First-principles data

Task: estimate the HISS result for a Ge dangling bond (backed by two Si and one Ge) with P in place of the Ge near the interface of SiO2 on relaxed Si0.5Ge0.5(001) (0.9 angstroms inside the Si0.5Ge0.5 from interface 1) (remark: one site in one model; shallow levels aren't counted).
Answer: stable charge across the gap of Si0.5Ge0.5 0.00 e

Q: What does DFT-HSE06 give for a Si DB (Ge, O and Si back bonds) + Cl near the interface of HfO2/SiO2 with Si0.5Ge0.5(001) pseudomorphic to Si (0.4 Å into the Si0.5Ge0.5 from interface 4, lower (001) face of Si0.5Ge0.5 against SiO2) (remark: one site in one model; shallow levels aren't counted; a lower structure may be missing)?
A: The stable charge across the gap of Si0.5Ge0.5 is 0.00 e.